When Fr2NaLiTe2 (P-4m2) is calculated with DFT-r2SCAN, the volume per atom is 40 Å3/atom.
We ran DFT-PBEsol on orthorhombic HgCu2GeS2Se2 (Fmm2, orthorhombic) (remark: doubtful: the gap is so narrow that the bands may be crossed or inverted) and found that its calculated min. direct gap is 0.080 eV.
We ran DFT-PBEsol on trigonal Ag2SrS2 (P-3m1, trigonal) (remark: without LO-TO splitting) and found that its highest optical phonon frequency at Γ is 261 1/cm.
We ran DFT-r2SCAN on a neutral Pd vacancy in a sheet of PdSeO3 (40-atom cell) and found that its thickness d from the bottommost to the topmost atom is 4.684 Å, its average nearest-neighbor outward relaxation at the defect site is 0.166 Å and its maximum host-atom displacement is 0.393 Å.
We ran MACE-MPA-0 (machine-learned potential) on hexagonal Cu2Pd6Ge (P-62m, hexagonal) and found that its min. optical phonon freq. at Γ (imag. as negative) is 70.80 1/cm.
When monoclinic ordered Bi2Se0.5Te2.5 (P2/m, monoclinic) is calculated with HSE06+D3 (remark: doubtful), the k (589 nm) is 2.442.
When the (010) surface of Y6BiSe5 (C2/m) (18.4 Å film) is calculated with DFT-r2SCAN, the average nearest-neighbor distance ⟨d_NN⟩ is 2.855 Å, the z_max − z_min of the slab's atomic positions is 16.72 Å and the minimum distance between any two atoms is 2.760 Å.
When orthorhombic CuV2Ti2 (Fmmm, orthorhombic) is calculated with DFT-PBEsol, the volume per atom is 14 Å3/atom.